First-principles data

Formula, Space group, Case, Functional, Remark, Result
Sn6Te4Se, No. 5, -, PET-OMAD-S (machine-learned potential), -, elastic Debye temperature 152.7 K
Mo2CrMn3, No. 166, "Mo_Mn^0 defect, 24-atom cell, from the pure elements", SevenNet-0 (machine-learned potential), -, formation energy 0.56 eV
RhCoAl2 (110) surface, No. 225, 16.4 Å film, SevenNet-l3i5 (machine-learned potential), -, surface energy 1.66 J/m2
AuGaBrI3, No. 1, "atomically thin sheet, 2 layers", rev-vdW-DF2, doubtful, ionization potential 6.47 eV